Task: estimate the DFT (PBE) result for the (001) surface of perovskite BaZrS3 in Pnma (7.0 Å film).
Answer: conduction band minimum below the vacuum level 4.2 eV

Q: What does DFT (PBE) give for the (112̄0) surface of Sr₂OS in R3̄m (thickness t = 3.9 Å)?
A: The conduction band minimum below the vacuum level is 1.1 eV.

Q: What does DFT (PBEsol) give for the (100) surface of SnHfSr₂O₆ in I4/m (thickness t = 8.5 Å)?
A: The conduction band minimum below the vacuum level is 3.5 eV.

Task: estimate the r2SCAN meta-GGA result for the (112̄0) surface of SnGeSSe in R3m (thickness t = 6.0 Å).
Answer: conduction band minimum below the vacuum level 4.1 eV

Task: estimate the r2SCAN+D3(BJ) result for a 2D form of monoclinic As₂Se₃ (1-layer).
Answer: conduction band minimum below the vacuum level 3.6 eV

Q: What does HSE06@PBE give for a 2D form of MoW₂S₆ in Cm (3L) (remark: doubtful)?
A: The conduction band minimum below the vacuum level is 3.8 eV.

Q: What does PBE+D3(BJ) give for the (010) surface of Al₄InP₃As₂ in Cm (thickness t = 8.0 Å)?
A: The conduction band minimum below the vacuum level is 4.1 eV.

Q: What does DFT-LDA give for the (11-20) surface of CdHgSSe in P3m1 (6.3 Å film)?
A: The conduction band minimum below the vacuum level is 4.5 eV.

Q: What does DFT (PBEsol) give for a slab model of the (100) surface of Al₅P₃As₂ (film thickness ~8 Å, {110}-oriented with respect to the parent cubic axes, Sb in place of the outermost As)?
A: The conduction band minimum below the vacuum level is 4.3 eV.

Task: estimate the rSCAN result for the (112̄0) surface of ZrSiC₂ in R3m (thickness t = 9.9 Å).
Answer: conduction band minimum below the vacuum level 2.8 eV

Task: estimate the DFT (PBE) result for the (112̄0) surface of GaInAs₂ in P3m1 (thickness t = 8.4 Å).
Answer: conduction band minimum below the vacuum level 4.0 eV

Task: estimate the DFT-LDA result for a 2D form of ZrSSe in P3m1 (1-layer) (remark: doubtful).
Answer: conduction band minimum below the vacuum level 5.4 eV

Task: estimate the DFT (PBE) result for the (112̄0) surface of Cd₂BeMg₂Te₅ in R3m (thickness t = 9.0 Å).
Answer: conduction band minimum below the vacuum level 3.6 eV

Task: estimate the DFT (PBE) result for the (112̄0) surface of Si₃CGe₂ in P3m1 (thickness t = 3.6 Å).
Answer: conduction band minimum below the vacuum level 4.2 eV

Task: estimate the HSE06@PBE result for the (0001) surface of alpha-Ga₂O₃ in R3̄c (thickness t = 4.5 Å).
Answer: conduction band minimum below the vacuum level 3.3 eV
Measurements on Ga2O3 (C2/m) find an electron affinity of 4 eV (approximate).

Q: What does rev-vdW-DF2 give for a sheet of 3R-WS2 in R3m (2 layers) (remark: doubtful)?
A: The conduction band minimum below the vacuum level is 4.1 eV.